Formula & Functional & Remark & Reaction energy at infinite separation of the adsorbed species [eV] \\
\hline
the reaction CHCHC* → CHC* + CH* on Si-terminated PtSi(011) (axes b < a < c) & rev-vdW-DF2 & not checked against measurements; the surface itself rearranges & 0.74 \\